TaNbC [P3m1, #156] was studied in r2SCAN (remark: doubtful), where its average electron speed at the Fermi level equals 3.825 10⁵ m/s.
Within optPBE-vdW, SrPdSi₃ (100) [I4mm, #107] (10.7 Å film) is found to have a work function Φ of 3.86 eV.
Within PBEsol, Ba₂NbO₄ (001) [I4/mmm, #139] (6.6 Å film) is found to have a work function Φ of 2.09 eV.
Within PBEsol, UCuAs₂ (100) [P4/nmm, #129] (3.9 Å film) is found to have an average nearest-neighbour interatomic distance of 2.562 Å, a geometric slab thickness excluding atomic radii of 2.807 Å and a minimum interatomic distance of 2.399 Å.
BaNiF₆ (112̄0) [R3̄m, #166] (3.7 Å film) was studied in HISS+SOC (remark: doubtful: it includes the strain energy of another functional's geometry), where its surface formation energy equals 0.27 J m⁻².
Within HSE06, Ag incorporated on the Mg sublattice (AgMg) (12-fold site) in Mg₂Rh [P6̄2m, #189] (1 in 18) is found to have a N(E) within ~0.4 eV of EF of 0.268 states/eV per atom.
Within PET-OMat-S (machine-learned potential), the neutral N interstitial (Nᵢ) in Ca₂Au₃InAl₄ [P4̄m2, #115] (30-atom cell, from the pure elements) is found to have an E_form of -0.46 eV.
CaPdIn₂ (001) [Cmcm, #63] (7.7 Å film) was studied in r2SCAN (remark: doubtful), where its N(E) within ~0.2 eV of EF equals 0.592 states/eV per atom.
Within PET-OMAD-S (machine-learned potential), Mg₂Cd₂ZnS₃Se₂ [Cm, #8] is found to have a polycrystalline transverse sound velocity of 2.092 km s⁻¹ and a Debye temperature (elastic) of 243.2 K.
The (10-11) surface of Co2Ag [P-3m1] (4.5 Å film) was studied in PBEsol, where its surface formation energy equals 1.75 J m⁻².
Ga incorporated on the In sublattice (GaIn) in spinel CdIn₂O₄ (12.5% Ga) was studied in HSE06, where its lattice parameter a equals 9.116 Å, its avg. dopant–NN distance (6 neighbors) equals 2.036 Å and its relative variation of the volume per atom equals -2.390 %.
Ba2MgAgAl4 [C2/m] was studied in r2SCAN+SOC, where its N(E) within ~0.4 eV of EF equals 0.608 states/eV per atom.
The neutral Ga vacancy (VGa) in Sc₂GaAl₂N₅ [Imm2, #44] (50-atom cell) was studied in PBEsol, where its calculated widest gap in the density of states around EF equals 1.554 eV and its calculated HOMO-LUMO gap equals 0.288 eV.
Nb₃MoCN₂ (100) [Immm, #71] (10.9 Å film) was studied in vdW-DF3-opt2, where its N(E) within ~0.2 eV of EF equals 0.435 states/eV per atom.
ScZrPSe [R3m, #160] was studied in PBEsol, where its Debye temperature (elastic) equals 415.6 K.
YAuO2 [R-3m] was studied in MACE-MPA-0 (machine-learned potential), where its formation energy from the elements equals -2.36 eV per atom.
Si incorporated on the Al sublattice (SiAl) in Zr₅AlSn₃ [P6₃/mcm, #193] (1 in 4) was studied in AM05 (remark: doubtful: it includes the strain energy of another functional's geometry), where its energy of substitution equals -1.25 eV.
ordered Na₀.₅Li₀.₅O (112̄0) [P6₃/mmc, #194] (6.6 Å film) was studied in r2SCAN, where its conduction band minimum below the vacuum level equals 1.47 eV.
Within PBEsol, YSc₂N₃ (100) [P4/nmm, #129] (8.2 Å film) is found to have a surface formation energy of 2.57 J m⁻².
Fe₃Pt (0001) [P6₃/mmc, #194] (19.2 Å film) was studied in MEAM (force field), where its surface formation energy equals 2.32 J m⁻².
The (100) surface of Pb4CdTe5 [C2/m] (7.7 Å film) was studied in HSE06, where its average nearest-neighbour interatomic distance equals 2.922 Å, its geometric slab thickness excluding atomic radii equals 7.097 Å and its minimum interatomic distance equals 2.824 Å.
Within r2SCAN, CaCuSb (112̄0) [P6₃/mmc, #194] (4.4 Å film) is found to have a surface formation energy of 0.88 J m⁻².
Within vdW-DF3-opt1, NbRhPtCu (100) [I4̄m2, #119] (3.9 Å film) is found to have a work function Φ of 5.21 eV.
Within r2SCAN, the neutral Ag vacancy (VAg) (site 4 of 4) in Ag₄CuIn [P3m1, #156] (24-atom cell, from the pure elements) is found to have an E_form of 0.88 eV.
Se incorporated on the Sb sublattice (SeSb) (site 1 of 5) in InGa₅AsSb₅ [P3m1, #156] (1 in 20) was studied in r2SCAN+D3(BJ)-ATM+SOC (remark: doubtful: it includes the strain energy of another functional's geometry), where its energy of substitution equals -0.02 eV.
As incorporated on the Si sublattice (AsSi) in NbSiSe [P4/nmm, #129] (1 in 8) was studied in PET-OMat-S (machine-learned potential) (remark: doubtful: it includes the strain energy of another functional's geometry), where its energy of substitution equals 1.03 eV.
Within PBEsol, stannite Cu₂FeSnS₄ (100) (8.1 Å film) (remark: not the ground state) is found to have a N(E) within ~0.2 eV of EF of 0.585 states/eV per atom, a spin polarisation of the electronic states near the Fermi level of -0.41 % and a largest single-site spin moment (m_max) of 2.941 μB.
Within PBEsol, a neutral native Zn interstitial (Znᵢ) in SrZn₄Ge₃ [P4/mmm, #123] (32-atom cell) is found to have a N(E) within ~0.4 eV of EF of 0.237 states/eV per atom.
Y incorporated on the Ca sublattice (YCa) in cubic perovskite RbCaH₃ (7.14% Y) was studied in HLE17 (remark: doubtful), where its net spin magnetic moment per cell equals 1 μB.
InAl₂P₂Sb [P3m1, #156] was studied in PBEsol, where its formation energy from the elements equals -0.24 eV per atom.
Within PET-OMat-S (machine-learned potential), Au₂Ga₂Sb [P6₃/mmc, #194] is found to have an arithmetic mean of the Voigt and Reuss shear moduli of 16.36 GPa, a Hill Young's modulus EH of 45.72 GPa, an elastic constant C11 of 95.47 GPa, an elastic constant C12 of 64.61 GPa, an elastic constant C13 of 62.24 GPa and an elastic constant C33 of 97.35 GPa.
Sb substituting for Pd (4-fold site) in Pd2Si [P31m] (1 in 18) was studied in r2SCAN-L, where its N(E) within ~0.4 eV of EF equals 0.285 states/eV per atom.